Simulation summary

initially clean TiN(100) with 11.2 nm⁻² N exchanged for O, reaction N(surface) + 1/2 O2(g) → O(surface) + 1/2 N2(g), periodic surface cell, 0.71 nm² in area | r2SCAN+rVV10 (remark: not checked against measurements; the slab may be too thin) | mean reaction energy (from zero up to this coverage) -1.67 eV
hydroxylated α-cristobalite SiO2(101) (4.9 OH/nm², single silanols), etch step (*O)3SiF + HF(g) + MeOH(g) → (*O)2SiF2 + *OH + CH3OH(g) (HF breaking the Si-O back bond, with MeOH as the proton's relay), simulation box with 1.63 nm² in-plane area | r2SCAN+rVV10 (remark: this method missed its lab check on barriers) | activation barrier (from the adsorbed state) 1.44 eV | transition-state energy (relative to the separated reactants) -0.05 eV | reverse barrier (from the adsorbed products) 0.49 eV
the reaction CH2CHCHCH2* + O* → CH2CHCCH2* + OH* on Ru(10-15) | RPBE//rev-vdW-DF2 | activation barrier from the separately adsorbed reactants 2.47 eV
a-InGaZnO4 (low density, 5.53 g/cc), O atom (neighbours Ga at 1.82 Å (which has 4 O), In at 2.13 Å (3 O), In at 2.20 Å (6 O); 2.95 Å from the defect) at an O vacancy holding one H (charge -1; as H on metal; the missing O was bonded to 2 In and 1 Zn; nearest metals Zn at 1.7 Å, In at 1.7 Å, In at 2.3 Å, Zn at 3.2 Å and In at 3.3 Å) | r2SCAN meta-GGA (remark: such values missed their lab check; a learned potential made the glass; metals trap two of the electrons, and in HSE06 such forms are almost never as stable as charge +1) | quadrupole coupling C_Q of ¹⁷O 5.60 MHz | field-gradient asymmetry η 0.33
a-InGaZnO (In:Ga:Zn = 1:3:6), Zn atom (bonded to 4 O at 1.94 to 2.06 Å), sample 2, generated by quenching, no defect introduced | r2SCAN meta-GGA (remark: such values missed their lab check; a learned potential made the glass) | quadrupole coupling C_Q of ⁶⁷Zn 30.3 MHz | field-gradient asymmetry η 0.29
(110) surface of germanium with every outermost atom terminated by a single hydrogen atom, etch step (*Ge)(*GeH)2GeF + HF(g) + NH3(g) → (*Ge)(*GeH)GeF2 + *GeH2 + NH3(g) (HF breaking the Ge-Ge chain bond, with NH3 as the proton's relay), simulation box with 1.36 nm² in-plane area | HSE06-D3(BJ)//r2SCAN+rVV10 with a ωB97M-V cluster correction (remark: r2SCAN+rVV10 missed its lab check on barriers) | activation barrier (from the adsorbed state) 2.46 eV | transition-state energy (relative to the separated reactants) 1.56 eV | reverse barrier (from the adsorbed products) 1.32 eV
monoclinic HfO2 (P21/c), C on O's site next to N on O's site, charge 0, spin 1/2, on the O site with 4 Hf at a mean 2.20 Å and the O site with 3 Hf at a mean 2.08 Å, about C1 symmetry, nucleus: O with 3 Hf at 2.02 to 2.14 Å, 2.92 Å from the atom with the most spin | DD-PBE0 on HSE06 geometries (remark: this charge is never the stable one) | isotropic ¹⁷O hyperfine coupling a -8.60 MHz | axial ¹⁷O hyperfine coupling b (A∥ = a + 2b) -3.87 MHz | net spin on the atom (in its Voronoi cell) 0.029 electrons
amorphous In-Ga-Zn oxide (In:Ga:Zn = 2:1:2), In atom (bonded to 6 O; 3.34 Å from the defect) at an O vacancy holding one H (charge -1; as H on metal; the missing O was bonded to 3 In and 1 Ga; nearest metals Ga at 1.6 Å, In at 2.2 Å, In at 2.4 Å, In at 2.5 Å and Ga at 3.4 Å) | r2SCAN meta-GGA (remark: not checked against measurements; a learned potential made the glass; the structure isn't a minimum in HSE06; it may ionize in a larger cell; metals trap two of the electrons, and in HSE06 such forms are almost never as stable as charge +1; without the cell's charged background, about 0.2 eV higher per unit of positive charge; with the core hole its sign may differ) | initial-state In 1s binding-energy shift (relative to its element's mean in the defect-free film) -0.50 eV | initial-state In 1s binding-energy shift (relative to the same atom without the defect) 0.01 eV
the reaction CH3C(O)NCH2* → CH3C(O)NCH* + H* on Cu(111) | optB88-vdW//rev-vdW-DF2 (remark: the same calculation in rev-vdW-DF2 missed its lab check) | activation barrier from the adsorbed reactant 1.38 eV | energy of the transition state relative to the gas-phase reactant 0.06 eV
[Hg(C2H3N3)(OH)(H2O)]⁺(aq), T-shaped, singlet, ligand bound by 1 ring N, protonated at ring N; ligand, in any protonation state: 1,2,4-triazole | ωB97M-V/SMD//B3LYP-D4 with no outer waters | Wiberg bond order from Hg to the ligand's ring N 0.36 | Wiberg bond order from Hg to hydroxide 0.48
amorphous Si3N4 surface with 4.3 NH2 nm⁻² and 4.3 NH nm⁻², reaction N-H* + Ti(NMe2)4 → N-Ti(NMe2)3* + HNMe2 (Ti(NMe2)4 = tetrakis(dimethylamido)titanium) at a full inhibitor layer of acetylacetone (enol) (bound by Hacac + NH2* → C5H7O2* + NH3; 3.4 per nm²), less one molecule per cell,, 1.16 nm² of surface per supercell | ωB97M-V//r2SCAN+rVV10 (remark: not checked against measurements; a higher saddle may lie on the way; from a constrained structure, not a true saddle; its edge-sharing tetrahedra may be unusually reactive; one patch of a glass that a learned potential made; the slab has a lower form) | transition-state energy (relative to the separated reactants) 1.87 eV | activation barrier (from the adsorbed state) 2.50 eV | shift of the transition-state energy by the inhibitor (inhibited less uninhibited surface, each at its best site) 2.20 eV
bare monoclinic ZrO2(-111), C atom (bonded to H and 2 C; one of 5 alike) of intact adsorbed aniline, coverage 0.75 per nm² | r2SCAN+rVV10 | bond length C-H 1.08 Å | bond length C-C 1.39 Å | height above the adsorbate-free surface's top heavy atom 2.3 Å
(OH + H)/Si(100)-(2×1) (one pair per dimer, all OH on one side of the row), surface O atom (bonded to H and Si, and to Al of the adsorbate; 0.1 Å above the adsorbate-free surface's top heavy atom) beside reacted AlMe3 (split into C2H7AlO (with OH from the slab, on O) and CH3 (on Si)), coverage = 0.85/nm2 | r2SCAN on r2SCAN+rVV10 geometries (remark: other products may be lower) | Bader charge of O (ground state) -1.50 e | Bader charge of O (with the core hole, counting its charge) -1.03 e
Cl atom elimination from SOCl upon gas-phase electron capture to leave the SO⁻ anion | CCSD(T)//ωB97X-D3(BJ) (remark: not checked against measurements) | thermochemical threshold energy at 0 K 1.17 eV
I⁻ formation from gaseous MoCl2I by electron-induced ion-pair dissociation, leaving MoCl2⁺ | ωB97M-V//ωB97X-D3(BJ) (remark: not checked against measurements) | thermochemical threshold energy at 0 K 8.26 eV
reaction SiH2Br* → SiH2* + Br* on C54-TiSi2(131) | non-spin-polarized r2SCAN+rVV10//rev-vdW-DF2 in VASP (remark: the same calculation in rev-vdW-DF2 missed its lab check; these minima needn't be the lowest) | forward barrier from the local minimum just before the transition state 0.026 eV | reverse barrier from the local minimum just after the transition state 0.499 eV